Computed values

Rh
functional: GFN1-xTB (tight binding)
compression modulus: 193 GPa
lab value: bulk modulus 270.4 GPa (measurement temperature between 1 and 300 K)

orthorhombic BiSbO4 (space group Cmmm, No. 65)
functional: PBE
average electron effective mass: 0.37 m₀

rhombohedral AlBN2 (space group R3m, No. 160)
functional: r²SCAN+SOC
mean atomic volume: 8.2 A^3/atom

GaAl2As3 (space group P3m1), +1.6% uniaxial strain along [1-100], other dimensions held
functional: GW (G0W0 from PBE)
calculated electronic band gap: 1.77 eV

orthorhombic ordered Hf0.25Zr0.75O2 (space group Pmmm, No. 47)
functional: PBE
mean atomic volume: 13.0 A^3/atom

Pb2HfTiO6 (space group P4mm)
functional: LDA
remark: doubtful
average electron effective mass: 0.98 m₀

orthorhombic Ni2Sr3O5 (space group Immm, No. 71), +2.4% biaxial strain in the (100) plane
functional: PET-OMat-S (machine-learned potential)
strain energy: 10.88 meV per atom
mean in-plane stress σ_∥ (positive = tensile): 4.913 GPa

BaSrZr2O6 (space group Cmmm)
functional: vdW-DF-cx
calculated electronic band gap: 3.10 eV

trigonal ordered TiS0.5Se0.75Te0.75 (space group P3m1, No. 156)
functional: vdW-DF-cx
density of states within about 0.4 eV of the Fermi energy: 0.412 states/eV per atom

MgCoPCl (space group I-4m2)
functional: MACE-MPA-0 (machine-learned potential)
remark: not the ground state
formation energy from the elements: -0.40 eV atom⁻¹

low-cristobalite AlPO4 (space group C2221, No. 20)
functional: PBEsol
energy relative to the P3221 phase: -1.10 meV per atom

orthorhombic ordered Hf0.25Ti0.75N (space group Cmmm, No. 65)
functional: HSE06
calculated electronic band gap: 0.00 eV

tetragonal HgBa2H6 (space group I4/mmm, No. 139)
functional: PET-OMAD-S (machine-learned potential)
stiffness matrix element C44: 26.05 GPa
Hill-averaged Poisson ratio: 0.243
polycrystalline P-wave velocity: 3.144 km/s
isotropic aggregate V_S: 1.833 km/s
Debye temperature from elastic constants: 249.3 K

tetragonal V2CN (space group P4/mmm, No. 123), -2.4% biaxial strain in the (110) plane, other dimensions held
functional: GFN1-xTB (tight binding)
lowest optical phonon frequency at Γ (imaginary shown as negative): 130.7 cm-1

TlSe-type In0.5Ga0.5Se (space group I4/mcm, No. 140)
functional: PET-OMat-S (machine-learned potential)
mean atomic volume: 26.8 A^3/atom

SiO2 (space group C2221), -3% biaxial strain in the (100) plane
functional: r2SCAN
remark: doubtful
reciprocal of the direction-averaged inverse hole effective mass: 2.365 m₀